DFT results

* Mg2CuGaSe4 in I-42m, Cl substituting for Se, 1 in 20: r²SCAN+D4 (remark: doubtful: it includes the strain energy of another functional's geometry) substitution energy 0.42 eV